According to isotropic Eliashberg theory in r2SCAN, HfTa6Mo5 in Immm has an isotropic Eliashberg Tc (r2SCAN) of 0.9 K.

According to AMSET without the carriers' screening of phonons (r2SCAN's bands fitted to HSE06's, with spin-orbit coupling), Bi2 Ca1 O4 in C2/m, no. 12 has a Fröhlich scattering fraction for electrons in the impurity-free crystal at 900 K of 99 %, a thermoelectric power factor (PF) anisotropy ratio, best/worst axis, with electron doping optimised for the best axis (AMSET, T = 900 K) of 3.2, a peak n-type thermoelectric power factor S²σ at 900 K along the most favorable axis, from AMSET of 3.7 μW/(cm K²), an AMSET n-type conductivity at 900 K for n = 10¹⁹ cm⁻³ of 7 S/cm and an AMSET-calculated mobility at 900 K for an electron concentration of 10¹⁹ cm⁻³ of 5 cm²/(V s).